DFT results

Compound, Symmetry, System, Theory, Remark, Result
regular Si-Si bond with added F near the interface of nitrided SiO2 on Si(001), -, 1.2 Å from interface 1 on the Si side, HSE06 hybrid DFT, one site in one model; the defect moves or rebonds away from this site, "net spin moment (charge state 0) 1 μB; length of the F atom's shortest bond, to Si (charge state 0) 1.62 Å; intrinsic atomic orbital (IAO) charge of the F atom (charge state 0) -0.54 e; largest Hirshfeld spin of one atom, on Si (charge state 0) 0.52 μB"
"AlMe3 adsorbed on hydroxylated β-Ga2O3(010), with 5.8 terminal OH and 5.8 bridging OH per nm²", -, "coverage 0.73 per nm², reacted: split into AlC2H6 (on O) and CH3 (on Ga), 1 Al-C bond opened", HSE06-D3//r²SCAN+rVV10, "not checked against measurements; counts from the monomer, though the vapour can be largely dimers; other products may be lower", reactive adsorption energy from the gas (negative if exothermic) -2.53 eV
adsorbate-free Co(0001) surface, -, "ordered monolayer of the amine C8H19N (R-NH2 → RNH2*, R = octyl)", optB88-vdW on rev-vdW-DF2 geometries, "not checked against measurements; a small difference, which magnifies errors", "reaction energy per added molecule (on going from 3.81 to 4.76 per nm², negative if favourable) -1.5 eV; reaction energy per added molecule (on going from 4.76 to 5.44 per nm², negative if favourable) -1.1 eV"
TiSi₂ (titanium disilicide), No. 70, "freestanding [001]-oriented nanowire, 0.56 nm in diameter,, axes chosen so that a < b < c, 15-atom Ti₅Si₁₀ repeat unit", r2SCAN meta-GGA, -, share of the bulk's bonds lost in the ideal cut (bonds of up to 3.06 Å) 48 %; share of undercoordinated atoms in the ideal cut 100 %
a single Cu adatom on one layer of pseudomorphic Co on Cu(100), -, -, GGA-PBEsol, the added element's arrangement is assumed, distance to the nearest Co atom (at the easiest hop's saddle) 2.27 Å; height above the clean surface's outermost atom (at the easiest hop's saddle) 1.73 Å; Bader charge (at the easiest hop's saddle) -0.01 e; magnitude of its Hirshfeld spin moment (at the easiest hop's saddle) 0.09 μB
rutile GeO2, P42/mnm, "F migration by the interstitial mechanism, path: the lowest for long-range travel along one line, charge -1", HSE06 hybrid DFT, a rival form or path lies close; not checked against measurements, lowest principal value of the saddle's elastic dipole less the ground state's orientation average (positive if it expands the crystal) -2.2 eV; middle principal value of the saddle's elastic dipole less the ground state's orientation average (positive if it expands the crystal) 2.5 eV; highest principal value of the saddle's elastic dipole less the ground state's orientation average (positive if it expands the crystal) 7.4 eV
gaseous SbCl2(OMe)⁺, -, "doublet, cation of: dichloro(methoxo)antimony", ωB97X-D3(BJ), -, Hirshfeld charge on the Sb atom 0.74 e; Hirshfeld charge on each Cl atom -0.05 e; Hirshfeld charge on the methoxo ligand 0.35 e; Hirshfeld spin population on the Sb atom 0.01; Hirshfeld spin population on each Cl atom 0.01; Hirshfeld spin population on the methoxo ligand 0.98
gaseous Ta(SH)2, -, name: bis(sulfanyl)tantalum, B2GP-PLYP-D3(BJ)//ωB97X-D3(BJ), a ground state's spin is unsure; spin-contaminated, electronic energy of the quartet relative to the doublet 0.07 eV
"amorphous Si₃N₄, surface groups: 4.3 NH₂/nm² + 4.3 NH/nm²", -, "reaction [CH3O3S]* + HfCp(NMe2)3 → NMe2* + [CH3O3S]Hf(C5H5)(NMe2)2 (HfCp(NMe2)3 = (cyclopentadienyl)tris(dimethylamido)hafnium) at a full inhibitor layer of methanesulfonic acid (bound by MeSO3H + NH2* → CH3SO3* + NH3; 3.4 per nm²), less one molecule per cell,, 1.16 nm² slab cell, gas phase at 10 Pa", transition-state theory on HSE06-D3(BJ)//r²SCAN+rVV10, not checked against measurements; a higher saddle may lie on the way; an unconfirmed saddle; its edge-sharing tetrahedra may be unusually reactive; one patch of a glass that a learned potential made; the slab has a lower form; with estimated vibrations, "log10 of the net rate per site in s⁻¹, ignoring competing reactions (150 °C) -32.0; log10 of the net rate per site in s⁻¹, ignoring competing reactions (250 °C) -26.7; log10 of the net rate per site in s⁻¹, ignoring competing reactions (350 °C) -23.1"
"bond-breaking step MoO₂F₂* → MoO₂F* + F* on hydrogen-precovered molybdenum (110), 10.7 H nm⁻²", -, simulation cell of 1.12 nm² in the surface plane, optB88-vdW//rev-vdW-DF2, the same calculation in rev-vdW-DF2 missed its lab check on clean surfaces' barriers, "activation barrier from the adsorbed reactant 0.40 eV; energy of the transition state relative to the gas-phase reactant -3.15 eV; energy of the transition state less that on the clean surface, both relative to the gas 0.51 eV"
reaction Ru(EtCp)(dmpd)(g) + 19 O2(g) → Ru(s) + 14 CO2(g) + 10 H2O(g), -, "dmpd: 2,4-dimethylpentadienyl", r²SCAN+rVV10//rev-vdW-DF2, "this method missed its lab check, putting depositions too far uphill", electronic reaction energy -77.64 eV; reaction free energy with each gas at 1 bar (200 °C) -79.61 eV; reaction free energy with each gas at 1 bar (300 °C) -80.11 eV; reaction free energy with each gas at 1 bar (400 °C) -80.63 eV
interstitial F in a TiN(001)/m-HfO₂(010)/TiN(001) stack, -, "interface #1, 2.0 Å from the electrode's outermost atomic layer, 9.4×10¹³/cm²", GGA-PBEsol, one site in one model; the defect moves or rebonds away from this site; includes another atom's leaving its site, number of Bader electrons that the electrode gains from the defect -0.42; Bader charge of the F atom -0.78 e
PbS (lead sulphide), No. 225, 1/2[11̄0](110) slip, r2SCAN meta-GGA, "not checked against measurements; the crystal is soft or unstable, so it depends on the cell's height", unstable stacking fault energy (relaxed only along the normal) 364 mJ/m²; fraction of the slip at the energy's maximum (relaxed only along the normal) 0.5; greatest restoring stress (relaxed only along the normal) 3.42 GPa
amorphous SiO₂ with 4.1 OH/nm², -, "reaction O-H* + Hf(NMe2)4 → O-Hf(NMe2)3* + HNMe2 (Hf(NMe2)4 = tetrakis(dimethylamido)hafnium) at a full inhibitor layer of acetic acid (bound by AcOH + OH* → C2H3O2* + H2O; 3.4 per nm²), 1.45 nm² slab cell, gas phase at 10 Pa", transition-state theory on ωB97M-V//r²SCAN+rVV10, "not checked against measurements; from a constrained structure, not a true saddle; one patch of a glass that a learned potential made; the slab has a lower form; with estimated vibrations", log10 of the rate constant of the reaction from the adsorbed state in s⁻¹ (250 °C) 1.9
gaseous HfCpBr, -, name: bromo(cyclopentadienyl)hafnium, r²SCAN-D4//ωB97X-D3(BJ), not checked against measurements, anion vertical detachment energy 0.74 eV
bare TiN(100) slab, -, "reaction Hhfac → hfac* + H* (by O-H scission, with the H going to the surface's N; Hhfac = hexafluoroacetylacetone (enol)), 1.16 nm² slab cell, gas phase at 10 Pa", transition-state theory on r²SCAN+rVV10, "this method missed its lab check on sticking probabilities; the product can fall back, so it assumes a further step that takes 1 s", "log10 of the net rate per site in s⁻¹, ignoring competing reactions (150 °C) -4.8; log10 of the net rate per site in s⁻¹, ignoring competing reactions (250 °C) -4.0; log10 of the net rate per site in s⁻¹, ignoring competing reactions (350 °C) -3.5; log10 of the net rate per site in s⁻¹, ignoring competing reactions (450 °C) -3.2"
HfZrO4, Cmmm, W on Hf's site, DD-RSH-CAM, -, zero phonon line (hole capture at charge +1) 3.60 eV; relaxation energy (hole capture at charge +1) 1.25 eV; mean phonon energy (hole capture at charge +1) 82 meV; lower bound on the Huang Rhys factor (hole capture at charge +1) 15.2; classical barrier to nonradiative capture (hole capture at charge +1) 1.10 eV; emission peak if radiative (hole capture at charge +1) 2.35 eV
monoclinic hafnium dioxide, No. 14, "interstitial Hf (Hfᵢ), M_tot = 0 μ_B at q = +2, M_tot = 1 μ_B at q = +1", HSE06 hybrid DFT, "a lower electronic state was found; such barriers missed their lab check, and real ones can be far lower", classical capture barrier from the configuration-coordinate curves (electron capture at charge +2) 0.16 eV; Marcus capture barrier (electron capture at charge +2) 0.13 eV
ZnInGaO₄ (indium gallium zinc oxide), No. 160, "Cr replacing In (Cr_In), ordered structure, neutral defect, 3 unpaired electrons, defect concentration 1 × 10²⁰ cm⁻³, directionally averaged", PBEsol (partly with r²SCAN force constants) + T-matrix and Boltzmann transport, "the same calculation in r2SCAN missed its lab check; leaves out scattering by the defect's spin or reorientation; the real, disordered material conducts heat much less well", lattice thermal conductivity at 200 K 36.8 W/(m K); lattice thermal conductivity at 400 K 15.4 W/(m K); lattice thermal conductivity at 600 K 9.69 W/(m K)
diamond cubic silicon, No. 227, "Nb in an interstitial position (Nbᵢ), M_tot = 2 μ_B at q = +1, M_tot = 1 μ_B at q = 0", r2SCAN meta-GGA, "from an extrapolated curve; such barriers missed their lab check, and real ones can be far lower", classical capture barrier from the configuration-coordinate curves (electron capture at charge +1) 0.62 eV; classical capture barrier from the configuration-coordinate curves (hole capture at charge 0) 0.28 eV
monoclinic zirconium oxide, -, "C-Ti pair (C_O–Ti_Zr), charge +2, at a 3-fold site of O, C1 symmetry, local vibrational mode: the only one", PBEsol at r²SCAN's lattice, "its lab check passed, but had no case like this", harmonic wavenumber 897 cm-1
"clean (010)-oriented NiSi surface (Pnma convention, b shorter than a and c)", -, "Cl atom (in Cl4Si2; bonded to Si, and to Ni of the surface) of reacted Si2Cl6 (split into Cl4Si2 (on Ni and Si) and 2 × Cl (on Si)), adsorbed at an areal density of 0.89/nm²", r²SCAN+rVV10, "the thin slab distorts; the surface is metastable, as it has a lower form; other products may be lower", bond length Cl-Si 2.13 Å; bond length Cl-Ni (to the surface) 2.54 Å; height above the adsorbate-free surface's top heavy atom 2.6 Å
Sn at the Σ5 symmetric tilt grain boundary on the (210) plane with [001] tilt axis in fcc Ir, -, area per solute atom of 0.83 nm², GGA-PBEsol, the same calculation in r2SCAN missed its lab check, segregation energy from a substitutional site in bulk Ir (negative if bound) (most stable site) -1.10 eV
gaseous HfCl2(NH3), -, name: amminedichlorohafnium, ωB97X-D3(BJ), -, zero-point energy 1.092 eV; lowest harmonic wavenumber 56 cm-1; highest harmonic wavenumber 3613 cm-1
reaction Al(C2H5)2(Cp)* → Al(C2H5)(Cp)* + C2H5* on Al-terminated θ-CuAl2(001), -, -, harmonic transition-state theory on r²SCAN+rVV10//rev-vdW-DF2, the same calculation in rev-vdW-DF2 missed its lab check on barriers, log10 of the forward rate constant in s⁻¹ (200 °C) 9.8; log10 of the forward rate constant in s⁻¹ (300 °C) 10.3; log10 of the forward rate constant in s⁻¹ (400 °C) 10.7; log10 of the reaction probability per collision from the gas (300 °C) 0.0
NH₃ adsorbed on the clean α-Al₂O₃(0001) surface, -, 0.73 intact molecules per nm², RPBE-D3//r²SCAN+rVV10, -, adsorption energy (negative if bound) -1.58 eV
W(110) (clean surface), -, "reaction HfCp(NMe2)3 → C11H22HfN3* + H* (by C-H scission; HfCp(NMe2)3 = (cyclopentadienyl)tris(dimethylamido)hafnium) at a full inhibitor layer of (dimethylamino)trimethylsilane (bound by SiMe3(NMe2) → SiC5H14N* + ½ H2; 2.0 per nm²), 1.48 nm² slab cell, gas phase at 10 Pa", transition-state theory on optB88-vdW//r²SCAN+rVV10, "not checked against measurements; assumes that the H is carried off; the inhibitors move aside, over an unknown barrier; with estimated vibrations", "log10 of the net rate per site in s⁻¹, ignoring competing reactions (150 °C) -11.3; log10 of the net rate per site in s⁻¹, ignoring competing reactions (250 °C) -10.5; log10 of the net rate per site in s⁻¹, ignoring competing reactions (350 °C) -10.0"
"clean Si(001)-2×1, strained by +1.5% in its plane", -, "reaction Ge (adatom) + Si (top layer) → Ge (top layer) + Si (adatom) (an adatom's exchange into the top layer), 2.44 nm² cell", rev-vdW-DF2//r²SCAN+rVV10, not checked against measurements; a bare dimer is flat rather than buckled in some state; on this stretched face a flat dimer may be lower, reaction energy 0.62 eV
the gas-phase reaction P(OEt)3 → PH(OEt)2 + MeCHO, -, -, PBE0-D3(BJ), -, magnitude of the transition state's imaginary frequency 394 cm-1; C-H distance in the transition state (breaking bond) 1.280 Å; P-O distance in the transition state (breaking bond) 2.083 Å; P-H distance in the transition state (forming bond) 1.708 Å
ScNi₂Si₂, No. 139, -, r2SCAN meta-GGA, not checked against measurements, ballistic conductance per area (across the (001) plane) 0.980 ×10¹⁵ S/m²; ballistic conductance per area (across the (100) plane) 0.729 ×10¹⁵ S/m²; ballistic conductance per area (across the (110) plane) 0.688 ×10¹⁵ S/m²; ballistic conductance per area (across the (101) plane) 0.777 ×10¹⁵ S/m²; ballistic conductance per area (across the (111) plane) 0.718 ×10¹⁵ S/m²; ballistic conductance per area (mean over all planes) 0.821 ×10¹⁵ S/m²
the aqueous equilibrium [CoF4(H2O)2]⁻ ⇌ [CoF4(OH)(H2O)]²⁻ + H⁺, -, -, r²SCAN-D4/SMD//B3LYP-D4 with no outer waters and a literature proton hydration energy, the same calculation in ωB97M-V/SMD missed its lab check; the method's mean absolute error on like measurements is 4.0 log units, pKa at 25 °C 11.9
defect complex of an O vacancy and 2 N substituted for 2 adjoining O in the vicinity of the a-SiO₂–a-InGaZnO₄ interface (structural model 2), -, "depth in a-InGaZnO₄ = 2.3 Å, relative to interface 1", r2SCAN meta-GGA, one site in one model; the defect moves or rebonds away from this site; an unsure charge correction; a lower structure may be missing; a nearby site is lower; a lower state of another sort isn't counted; includes a wider rearrangement of the stack; its depth differs with its charge; not checked against measurements, passivation reaction energy (negative if exothermic) exchanging atoms with N2 molecules and O2 molecules (Fermi level at mid-gap of amorphous InGaZnO4) 6.56 eV